Simulation summary

Calculations on Ta₂Au (Fmmm, #69) with r²SCAN yield a computed energy gap of 0.00 eV.